Calculations on a Si atom (in Cl3Si; bonded to 3 Cl, and to C of the surface) of reacted SiCl4 (split into Cl3Si (on C and Si) and Cl (on Si)) on bare 4H-SiC(11-20) (coverage 0.93 per nm²) with r²SCAN ΔSCF on r²SCAN+rVV10 geometries (remark: its lab check passed, but had no case like this; other products may be lower) yield a Si 2p3/2 CLS in the initial-state approximation, relative to the substrate peak of 2.73 eV.
With r²SCAN ΔSCF on r²SCAN+rVV10 geometries, we obtain for a surface Si atom (bonded to 3 Si, and to N of the adsorbate; 1.4 Å below the adsorbate-free surface's top heavy atom) beside reacted HfCp(NMe2)3 (split into C9H17FHfN2 (with F from the slab, with no bond to the surface) and C2H6N (on Si)) on silicon (100) surface in the 2×1 reconstruction with one fluorine atom bonded to each dimer atom (surface concentration Γ = 0.85 nm⁻²) (remark: its lab check passed, but had no case like this; other products may be lower) a Si 2p3/2 CLS in the initial-state approximation, relative to the substrate peak of 0.07 eV.